Calculated properties

## wurtzite ZnO [P63mc], interstitial Cr, in the lowest form on its migration path
r²SCAN results
remark: not checked against measurements
relaxation volume in charge state +3 with the Fermi level at the valence band maximum: 17.4 Å³
relaxation volume at charge +3, Fermi level at the bottom of the conduction band: 22.3 Å³

## hexagonal close-packed Ru(10$\bar{1}$0) with randomly deposited, annealed H at an areal density of 7.6 atoms/nm², mean of 2 samples, cut with its top layer 0.78 Å above the next, 92 Å² surface cell
LAK + Boltzmann transport results
remark: the same calculation in r2SCAN missed its lab check; the samples are probably one ordered structure
diffuse scattering fraction 1 - p (0 for specular scattering): 0.622
(ρ$_{film}$ − ρ$_0$)·t/2 for a thick film with two identical surfaces, averaged over current directions: 4.20 μΩ cm nm
resistivity size-effect coefficient per surface, Δρ × t, thick-film limit, transport along [1$\bar{2}$10]: 5.09 μΩ cm nm
resistivity size-effect coefficient per surface, Δρ × t, thick-film limit, transport along [0001]: 3.31 μΩ cm nm